Simulation summary

compound & space group & system & functional & remark & result \\
\hline
VW4O12 & I4/mmm & neutral W vacancy, 34-atom cell & PBEsol & - & density of states within about 0.4 eV of the Fermi level 0.210 states/eV per atom \\
Au2Ga2Sb & P63/mmc & - & PBEsol+D3(BJ) & - & density of states within about 0.2 eV of the Fermi level 0.333 states/eV per atom \\
HfZrS2Te2 & Cm & sheet, 2 layers & HSE06+D3(BJ) & - & electron affinity 4.87 eV \\
Ba2RuAlO6 & R-3m & neutral Al vacancy (site 1 of 2), 40-atom cell & r²SCAN+D3(BJ) & not the ground state & net spin moment of the cell 9 μB; largest spin moment on one atom 1.680 μB \\
LiAgMoO4 & I-4 & (100) surface, 5.0 Å film & r²SCAN+rVV10 & - & surface energy 0.43 J/m² \\
Sc$_2$GaSn$_3$ & I4$_1$/amd & (0 0 1) surface, 15.1 Å film & optPBE-vdW & - & density of states within about 0.2 eV of the Fermi level 0.570 states/eV per atom \\
VPd & P4/nmm & (1 0 0) surface, 4.6 Å film & HSE06 & - & density of states within about 0.2 eV of the Fermi level 0.319 states/eV per atom \\
Cu3Si2 & R-3m & neutral Si-on-Cu antisite (next to 6 Cu and 6 Si), 35-atom cell & r2SCAN & - & density of states within about 0.4 eV of the Fermi level 0.256 states/eV per atom \\
ordered ZnTe$_{0.375}$Se$_{0.625}$ & Cm & - & HSE06+D3 & - & hole mass (harmonic mean over directions) 0.379 m_e; energy of mixing from ZnTe and ZnSe in the R-3m structure 9.738 meV/atom \\
BaSe2O5 & C2/c & sheet, 1 layer & rVV10 & doubtful & hole mass (harmonic mean over directions) 5.625 m_e \\
Sc$_2$FeAl$_4$Si$_2$ & I4/mmm & neutral missing Sc atom, 36-atom cell & r²SCAN+rVV10 & - & density of states within about 0.4 eV of the Fermi level 0.431 states/eV per atom \\
cubic double perovskite Ba$_2$CaReO$_6$ & - & La on the Ba site, 1 in 8 & r2SCAN & - & density of states within about 0.4 eV of the Fermi level 0.548 states/eV per atom \\